First-principles data

intermetallic LaPdZn (Pnma, no. 62) (uniaxial [001] strain of +1%) was studied in PBEsol, where its mean atomic volume equals 20.8 Å³ per atom.
InWN3 (indium tungsten nitride) (Pmc21, no. 26) (+1% isotropic strain within the (001) plane) was studied in PBEsol, where its lattice strain Δd/d0 of the (001) planes equals -1.054 %.
Within PBEsol, Mg4TiSnO8 (magnesium titanium tin oxide) (P-1, no. 2) (-1.5% isotropic strain within the (001) plane) is found to have a mean atomic volume of 11.9 Å³ per atom.
intermetallic FePtAuCu (I-4m2, no. 119) was studied in EAM (force field), where its Hill shear modulus equals 49.82 GPa, its VRH Young's modulus equals 136.7 GPa, its elastic constant C11 equals 227.8 GPa, its elastic constant C12 equals 162.5 GPa, its elastic constant C13 equals 160.2 GPa and its elastic constant C33 equals 191.5 GPa.
Within HSE06, NaS (sodium sulfide) (Cmce, no. 64) (remark: doubtful: it relaxed to a cell whose proportions differ from the given one's by over 8%) is found to have a calculated lowest direct bandgap of 3.094 eV and a harmonic mean of the directional hole effective masses of 1.454 m_0.
Within r2SCAN+rVV10, VSnS3Se (Pm, no. 6) is found to have a calculated energy gap of 0.00 eV.
Within AM05, 2H-CuAlO2 (P63/mmc) is found to have an average electron effective mass of 0.64 m_0.
Within r²SCAN, K3Ag2AuAs2 (potassium silver gold arsenide) (P2/c, no. 13) is found to have a harmonic mean of the directional hole effective masses of 0.496 m_0 and an energy relative to the C2/m ordering of 0.006 meV per atom.
Within rev-vdW-DF2, SnMoSe4 (tin molybdenum selenide) (Cm, no. 8) (P = 4 GPa) is found to have a reflectivity at 589 nm of 46.69 %, a 589 nm refractive index of 2.896, an absorption index k at 589 nm of 2.559, a 193 nm refractive index of 1.258 and an absorption index k at 193 nm of 2.273.
AlHfTaO6 (P42nm) was studied in MACE-MPA-0 (machine-learned potential), where its Hill shear modulus equals 107.8 GPa, its VRH Young's modulus equals 274.6 GPa, its elastic constant C11 equals 263.7 GPa, its elastic constant C12 equals 166.4 GPa, its elastic constant C13 equals 133.1 GPa and its elastic constant C33 equals 452.9 GPa.
Within SevenNet-0 (machine-learned potential), CoFe7B4 (cobalt iron boride) (Amm2, no. 38) (P = 6 GPa) is found to have a mean atomic volume of 8.7 Å³ per atom.
CaFeNiSi2 (I-4m2) was studied in r²SCAN (remark: doubtful: the average over energy may be far from the value at the Fermi level itself, and can even change the other way), where its electronic DOS in a window of about ±0.2 eV centered on the Fermi energy equals 0.386 states/eV per atom.
Ti2Si2CrC5 (P3m1, no. 156) was studied in WC, where its highest spin moment of any atom equals 1.831 μ_B.
HgSnGePAs (Pm, no. 6) was studied in PET-MAD-S 1.6 (machine-learned potential), where its incompressibility equals 43 GPa.
Zr3Se2 (zirconium selenide) (I4/mmm, no. 139) (P = 4.5 GPa) was studied in GFN1-xTB (tight binding), where its electronic DOS in a window of about ±0.2 eV centered on the Fermi energy equals 2.784 states/eV per atom.
Within PBEsol, Mg5HgSSe5 (R3) is found to have a mean atomic volume of 25.9 Å³ per atom.
Within PBEsol, CuGaS2 (copper gallium sulfide) (Ima2, no. 46) is found to have an energy relative to the P-4m2 ordering of 39.67 meV per atom.
Within PBEsol, intermetallic Al2CoCu2 (I4/mmm, no. 139) is found to have an electronic DOS in a window of about ±0.2 eV centered on the Fermi energy of 0.345 states/eV per atom, a spin polarization near the Fermi level of 9.58 % and a highest spin moment of any atom of 0.396 μ_B.
BaWPO6 (P312, no. 149) was studied in vdW-DF-cx, where its electronic DOS in a window of about ±0.2 eV centered on the Fermi energy equals 0.300 states/eV per atom.
Mg2In4AlZnSn4 (I222, no. 23) was studied in PET-MAD-S 1.6 (machine-learned potential), where its mean atomic volume equals 24.6 Å³ per atom.
La2NiTiO6 (R-3) was studied in HSE06 (remark: not the ground state), where its mean atomic volume equals 12.0 Å³ per atom.
intermetallic CoAgCu3 (R3m, no. 160) was studied in EAM (force field), where its incompressibility equals 122 GPa.
Within r²SCAN, FeNi2S4 (iron nickel sulfide) (C2/m, no. 12) (remark: doubtful: it relaxed to a cell whose proportions differ from the given one's by over 8%; without LO-TO splitting) is found to have an ω_max(Γ) of 362 cm⁻¹.
Within r²SCAN, intermetallic Nb15Co (Cmmm, no. 65) (uniaxial [010] strain of +1.6%) is found to have a unit-cell edge length a of 6.507 Å, a unit-cell edge length b of 9.517 Å, a c-axis lattice parameter of 9.057 Å, a ρ_calc of 8.601 g cm⁻³, an average nearest-neighbor distance of 2.763 Å and a shortest Nb–neighbor distance in the first coordination shell of 2.707 Å.